According to r²SCAN, tantalum at the tungsten position (Ta_W) in rubidium sodium tungsten oxide Rb3NaW2O8 (space group P-3m1) (site fraction 1/6) has a theoretical widest gap near the Fermi level of 5.241 eV and a theoretical gap between filled and empty levels of 0.000 eV. At the r2SCAN+D3(BJ) level, sulfur at the nitrogen position (S_N) (site 3 of 3) in magnesium lanthanum niobium nitride Mg2LaNbN4 (space group Pmn2_1) (site fraction 1/16) shows a theoretical widest gap near the Fermi level of 1.643 eV and a theoretical gap between filled and empty levels of 0.483 eV.